DFT results

[PET-OMat-S (machine-learned potential)] CdPbHg4Zn2Te8 [Cm, #8] (remark: without LO-TO splitting): top zone-centre optical mode = 169 cm^-1
[PBEsol] Sr2AuO2I [R-3m] (remark: without LO-TO splitting): top zone-centre optical mode = 591 cm^-1
[rev-vdW-DF2] 1T-hafnium ditelluride (remark: without LO-TO splitting): top zone-centre optical mode = 178 cm^-1
[optB88-vdW] TiMoCN [P4/mmm, #123], fixed TiZrCN cell (remark: without LO-TO splitting): top zone-centre optical mode = 444 cm^-1